DFT results

| compound | system | functional | remark | IR band intensity per simulation cell (electric field along the surface normal) [km/mol] |
|---|---|---|---|---|
| H-covered Si(001)-2×1 | band of the wag of BH2 bonded to two Ge (one mode per cell) at the reacting site after the step BH3(g) + H* → BH2* + H2(g) (at a surface Ge atom next to Ge), 2.4 nm² cell | GGA-PBEsol | not checked against measurements; the product may have lower forms | 2.8 |
| α-cristobalite SiO2(101) with a single-silanol density of 4.9 nm⁻² | band of the symmetric C-H stretch of CH3 bonded to Si (one mode per cell) at the reacting site after the step O-H* + SiMe2(NMe2)2 → O-SiMe(NMe2)2* + CH4, lateral cell size 1.6 nm² | r²SCAN+rVV10 | not checked against measurements; the product may have lower forms | 1.2 |